First-principles data

## hexafluoroacetylacetone (enol) adsorbed on bare Cu2O(111), coverage 0.81 per nm², intact
ωB97M-V//r2SCAN+rVV10 results
remark: not checked against measurements; at best metastable, as a reacted form is lower in r2SCAN+rVV10
adsorption energy, defined as E(adsorbate/surface) − E(surface) − E(free adsorbate): -1.46 eV

## α-cristobalite SiO₂(101) with a single-silanol density of 4.9 nm⁻², band of the antisymmetric C-H stretch of CH3 bonded to Si (2 modes per cell) at the reacting site after the step O-H* + SiMe2(NMe2)2 → O-SiMe(NMe2)2* + CH4, supercell cross-section 1.6 nm²
rev-vdW-DF2 results
remark: such values missed their lab check in r2SCAN+rVV10; the product may have lower forms
harmonic vibrational frequency (intensity-weighted average): 3010 cm^-1

## a-HfO₂-coated a-InGaZnO₄, Zn atom (bonded to 3 O at 1.91 to 1.99 Å; 2.9 Å into the amorphous InGaZnO4 from the interface) in a stack
PBEsol ΔSCF on HSE06 geometries results
remark: atoms' shifts narrowly missed their lab check; one small model of the interface
Zn 2p chemical shift from the average binding energy in the bulk-like region of the amorphous InGaZnO₄: -0.07 eV
initial-state Zn 2p CLS (vs. a-InGaZnO₄ interior average): 0.08 eV
final-state contribution to the Zn 2p core-level shift relative to the mean line inside the amorphous InGaZnO₄: -0.15 eV

## gallium nitride, Li_{Ga}-V_{N} pair, total spin moment of 1 μB in the 0 charge state and 0 μB in the -1 charge state, with a metastable structure in the -1 charge state
HISS results
remark: one charge is never the lowest (negative U); such values missed their lab check
E_rel (q = 0, from the q = -1 geometry): 1.04 eV
Huang-Rhys parameter for charge state 0, from the relaxed geometry of charge state -1: 42
energy of the effective phonon mode at charge 0, 1D configuration coordinate for the 0/-1 transition: 22 meV
E_rel (q = -1, from the q = 0 geometry): 1.11 eV
Huang-Rhys parameter for charge state -1, from the relaxed geometry of charge state 0: 40
energy of the effective phonon mode at charge -1, 1D configuration coordinate for the 0/-1 transition: 25 meV

## pyrrole adsorbed on β-Si3N4(0001) with 6.0 F and 6.0 NH per nm², associative (non-dissociative) adsorption at 0.67 nm⁻²
r2SCAN+rVV10 results
remark: not checked against measurements
adsorption energy, defined as E(adsorbate/surface) − E(surface) − E(free adsorbate): -0.46 eV

## F-doped amorphous Ga-Zn-O (one F_O, Ga:Zn = 1:1), O site, d(Ga–O) = 1.80, 1.83 Å and d(Zn–O) = 1.95 Å in the defect-free cell
HISS results
remark: a learned potential made the glass; not checked against measurements; one site in one model
transition level (-1/+1) below Ec: -0.14 eV

## tetragonal P42/nmc phase of ZrO₂ with Y (3.12% of cation sites) and Ga (3.12% of cation sites), charge-balanced by vacancies on 1.56% of the O sublattice, fully relaxed, single Zr₃₀YGaO₆₃ SQS
r2SCAN+rVV10 results
remark: this method missed its lab check
⟨ε^S⟩, static relative permittivity: 40.4
lowest principal static dielectric constant at constant strain: 19.8
intermediate principal low-frequency dielectric constant at constant strain, ionic plus electronic: 49.1
largest principal static relative permittivity ε^S: 52.2

## PZT 50/50 in R3m, #160, Asᵢ
DD-RSH-CAM results
remark: a lower state may be missing; this method missed its lab check
triple donor level (+2/+3) above Ev: 2.76 eV
triple donor level (+2/+3) below Ec: 1.62 eV

## Si₄O₅N₂/Si(001), Si dangling bond (backed by three Si, a centre of the Pb family) near the interface, 0.9 Å into the Si from interface 1, total charge +1, reaction: Si-H → bare Si + H in a nearby bond
HSE06 results
remark: one path at one site in one model; the products have a lower arrangement; this method missed its lab check
reverse energy barrier: 0.43 eV

## free pair of neutral lithium and aluminum atoms, lowest-lying state found, measured from the free-atom dissociation limit
scalar-relativistic Hartree-Fock results
remark: not checked against measurements
interaction potential at an internuclear distance of 1.2 Å: 8.968 eV
interaction potential at an internuclear distance of 1.3 Å: 6.781 eV
interaction potential at an internuclear distance of 1.4 Å: 5.129 eV
interaction potential at an internuclear distance of 1.5 Å: 3.853 eV
interaction potential at an internuclear distance of 1.6 Å: 2.864 eV
interaction potential at an internuclear distance of 1.8 Å: 1.537 eV

## surface-hydroxylated m-HfO₂(1̄11) (2.3 OH_t and 2.3 OH_br per nm²), surface Hf atom (bonded to 6 O, and to N of the adsorbate; 1.8 Å below the adsorbate-free surface's top heavy atom; one of 2 alike) beside the adsorbed product of the step O-Hf(NMe2)3* + O3 → O-Hf(NMe2)2(NMeCH2-OOOH)* (earlier: Hf(NMe2)4 binds at O-H and loses NMe2 as HNMe2), coverage 0.76 × 10¹⁴ cm⁻²
r2SCAN on r2SCAN+rVV10 geometries results
remark: the product may have lower forms
initial-state Bader charge of Hf (no core hole): 2.65 e
QTAIM charge of Hf in the presence of the core hole, including the hole's charge: 2.77 e

## organosilicate glass (SiCOH) with one methyl group to each Si (modelled as Si22C22O33H66), reaction Si-O + NH3 → Si-NH2 + H-O of one molecule with one Si-O bond, at one 1.63 Å bond picked for a low transition state, with the attacked Si bonded to 3 O and 1 C, and the leaving O to 2 Si at an angle of 140° to the bond
r2SCAN on r2SCAN+rVV10 geometries results
remark: not checked against measurements; the glass is a bond-switching model; other bonds change too
ΔE(free molecule + empty glass → pre-reaction complex): 0.31 eV

## tantalum in Im3̄m, #229, Ru_{Ta}-V_{Ta} pair, at the lowest point of the migration energy curve
RPBE results
remark: the same calculation in PBEsol missed its lab check
minimum principal component of the elastic dipole tensor (positive = expansive): -16.3 eV
P2, elastic dipole tensor eigenvalue with P1 ≤ P2 ≤ P3 (positive for expansion): -16.0 eV
largest principal value of the elastic dipole tensor (positive for lattice expansion): -16.0 eV

## gas-phase ligand exchange IrCp(CO)2 + AlH3 → IrH(CO)2 + AlH2Cp
ωB97M-V//ωB97X-D3(BJ) results
remark: not checked against measurements; one step's saddle wasn't found in DFT
enthalpy of the singlet transition state for step 1 of 2 relative to the separated reactants at 298 K: 38.3 kJ/mol

## theta-Al2O3 in C2/m, vacancy of Al, charge -2, spin 1/2, on the Al site with 4 O at a mean 1.77 Å, about Cs symmetry, nucleus: Al with 4 O at 1.75 to 1.77 Å, 4.31 Å from the atom with the most spin, mean of 2 alike
PBEsol on HSE06 geometries results
atomic spin population (Voronoi partitioning): 0.001 electrons

## cyclo[CCHCHCHCH] adsorbed on Ir(111)
rev-vdW-DF2 results
q_Bader(ads): -0.27 e
adsorbate-induced work function change, one adsorbate per 1.03 nm²: -0.92 eV
highest harmonic vibrational frequency of the adsorbate: 3089 cm^-1